Calculated properties

Q: What does r2SCAN+D3(BJ) give for a neutral O interstitial in K3BiO4 (space group P-1, No. 2) (32-atom supercell, referenced to the pure elements)?
A: The defect formation enthalpy ΔH_f is 0.5 eV.